First-principles data

1. TiPt2S2Se4, sheet, +1% uniaxial strain along a shortest lattice vector: PBEsol (remark: doubtful) ionization potential 5.5 eV
2. Sc₃C₂I (P3̄m1, No. 164): PBE lowest optical phonon at the zone centre (negative if imaginary) 65.14 cm⁻¹
3. YSc₄GaN₆ (Cm, No. 8): PBEsol hole mass (harmonic mean over directions) 0.621 m_e
4. LiAlVO4 (Imma): PBE+U calculated gap between filled and empty bands at the mesh's k-points, which can be wider than the band gap (0 if under 0.1 eV) 1.87 eV
5. Li₂TaNbO₆ (R3̄, No. 148), -4.5% biaxial strain in the (0001) plane: HSE06@PBE calculated smallest direct gap 4.965 eV
6. TaNb₂W₃ (P1, No. 1): PET-OMat-S (machine-learned potential) bulk modulus 228 GPa
7. Ta2ZrN3 (P-62m): PBE (remark: without LO-TO splitting) top optical phonon 701 cm⁻¹
8. rock-salt LiBr (Fm-3m): SevenNet-0+D3(BJ) (machine-learned potential) energy of formation -1.8 eV per atom [experimental value: formation enthalpy = -83.9 kcal/mol (NaCl type, 298 K)]
9. GeSi₃C₃Sn (P3m1, No. 156), -1.5% biaxial strain in the (0001) plane: PBEsol density of states within about 0.2 eV of the Fermi level 0.188 states/eV per atom, mean in-plane stress, positive in tension -4.777 GPa
10. WMoS₂Se₂ (Pm, No. 6), -4.5% biaxial strain in the (001) plane: PBE+D3(BJ) (remark: without LO-TO splitting) top optical phonon 446 cm⁻¹
11. Ni₂AsSb (P6̄m2, No. 187), +1.5% uniaxial strain along [11-20]: PBEsol volume 15 Å³ per atom
12. emplectite (CuBiS₂): HSE06+D3(BJ) calculated band gap 1.2 eV [experimental value: band gap = 1.65 eV (approximate value)]
13. In₃AlN₃Sb (Pmm2, No. 25), +2.4% shear strain between [100] and [001]: PBE density of states within about 0.2 eV of the Fermi level 0.155 states/eV per atom
14. HfSiC₂ (P6₃mc, No. 186), -0.8% biaxial strain in the (0001) plane: HSE06@PBE calculated band gap 1.8 eV
15. BST 50/50 (P4/mmm, No. 123), +3% uniaxial strain along [001]: PBEsol mean electron mass 0.56 electron masses
16. GeBiInTe₄, sheet, +2.4% uniaxial strain along a shortest lattice vector, other dimensions held: SevenNet-0 (machine-learned potential) energy relative to the unstrained cell 1.310 meV/atom, uniaxial stress, positive in tension 0.975 N/m